{"formula": "Nb2Al", "sg": "No. 139", "xc": "r2SCAN", "largest site-resolved magnetic moment [μB]": 0.24, "magnetization [T]": 0.16, "abs((N_↑ − N_↓)/(N_↑ + N_↓)) at EF [%]": 22, "energy advantage of parallel spin alignment over the best alternative arrangement [meV per magnetic atom]": 12}
{"formula": "Lu2RuIn", "sg": "No. 123", "xc": "anisotropic Eliashberg theory in PBEsol", "superconducting transition temperature from anisotropic Eliashberg theory [K]": 0.0}
{"formula": "Ti2TaIn", "sg": "No. 123", "xc": "PBEsol", "logarithmically averaged phonon energy ħω_log [meV]": 14.4, "London penetration depth λL in the clean limit [nm]": 56, "clean-limit coherence length [nm]": 217, "relative spread of the superconducting gap Δk across the Fermi surface [%]": 48, "λ⟨ω²⟩ [meV²]": 181}
{"formula": "SrRhH3", "sg": "Pm-3m", "xc": "isotropic Eliashberg theory in PBEsol", "superconducting Tc within the isotropic approximation to Eliashberg theory [K]": 0.0}
{"formula": "LuRu2Sb", "sg": "No. 225", "xc": "r2SCAN", "enthalpy of formation [eV per atom]": -0.54}
{"formula": "CsYBr3", "sg": "No. 194", "xc": "r2SCAN+rVV10", "average volume per atom [Å³/atom]": 34.6}
{"formula": "rhombohedral barium titanate", "xc": "r2SCAN+rVV10", "calculated Kane parameter Ep for the transition across the lowest direct bandgap [eV]": 0.26}
{"formula": "MgPtIn", "sg": "F-43m", "xc": "r2SCAN", "density [g/cm^3]": 8.79, "cohesive energy (E_coh) [eV per atom]": 3.94, "density of states at the Fermi level [per eV per atom]": 0.43}